Computed values

Crystal, Space group, Case, Method, Remark, Result
Ni4AgAl5, P4/mmm, "(110) surface, 8.1 Å film", LDA, -, DOS within ~0.2 eV of EF 0.459 states/eV per atom
RhPtNiGa, F-43m, "(110) surface, 6.3 Å film", HSE, "doubtful: the cells may be in different spin or electronic states, so their differences needn't come from the stated change", DOS within ~0.2 eV of EF 0.255 states/eV per atom; spin polarization around the Fermi energy -0.44 %; maximum local spin moment 1.339 μ_B
Mg2ScPd, "F-43m, No. 216", -, LDA, -, DOS within ~0.2 eV of EF 0.869 states/eV per atom; average vF 3.602 10⁵ m/s
Zr2SeTe3, "Pm, No. 6", "2D sheet, 2 layers", r²SCAN+D3(BJ), -, DOS within ~0.2 eV of EF 0.152 states/eV per atom
(11-20) WMoGe2 surface, "P-6m2, No. 187", 9.5 Å film, GGA-PBEsol, -, DOS within ~0.2 eV of EF 0.552 states/eV per atom
Ni2Sn3, -, "slab model of the (0001) surface, about 11 Å thick", GGA-PBEsol, -, DOS within ~0.2 eV of EF 0.634 states/eV per atom
(101) ScZrTe surface, "P4/nmm, No. 129", 10.9 Å film, r²SCAN, -, DOS within ~0.2 eV of EF 1.063 states/eV per atom
Sc4Au3Sn, "R-3m, No. 166", -, HSE, -, DOS within ~0.2 eV of EF 0.380 states/eV per atom
CoNiGe, Pmc21, "(110) surface, 10.0 Å film", HSE, -, DOS within ~0.2 eV of EF 0.234 states/eV per atom; spin polarization around the Fermi energy 4.23 %; maximum local spin moment 1.905 μ_B
(11-20) Mg4Rh2SnGe surface, "P-6m2, No. 187", 4.4 Å film, r²SCAN, -, DOS within ~0.2 eV of EF 0.726 states/eV per atom
Sr2LaAg6, -, "slab model of the (10-10) surface, about 14 Å thick ({11-20} on the underlying hexagonal axes), with Cu for the outermost Ag", GGA-PBEsol, doubtful, DOS within ~0.2 eV of EF 0.486 states/eV per atom
(110) Ta3Ru2Al surface, "P4/mmm, No. 123", 6.3 Å film, GGA-PBEsol, -, DOS within ~0.2 eV of EF 0.737 states/eV per atom
Ir2CoZn, P4mm, "(110) surface, 3.8 Å film", HSEsol, -, DOS within ~0.2 eV of EF 0.371 states/eV per atom; spin polarization around the Fermi energy -41.10 %; maximum local spin moment 2.003 μ_B
(110) Y5Ir4Ni surface, "P4/mmm, No. 123", 7.1 Å film, r²SCAN+rVV10, -, DOS within ~0.2 eV of EF 0.549 states/eV per atom
(11-20) SrCu surface, "R-3m, No. 166", 4.3 Å film, BEEF-vdW, doubtful, DOS within ~0.2 eV of EF 0.512 states/eV per atom
(10-10) Y4Ag2ZnAl surface, "R-3m, No. 166", 5.8 Å film, r²SCAN, -, DOS within ~0.2 eV of EF 0.754 states/eV per atom